First-principles data

We ran PET-OMAD-S (machine-learned potential) on trigonal Y3GeTe2 in P-3m1 and found that its second-order elastic constant C44 is 54.01 GPa, its Poisson's ratio (Voigt–Reuss–Hill average) is 0.271, its longitudinal wave velocity of the polycrystalline aggregate is 4.258 km/s, its polycrystalline transverse sound velocity is 2.388 km/s and its Debye temperature from elastic constants is 263.7 K.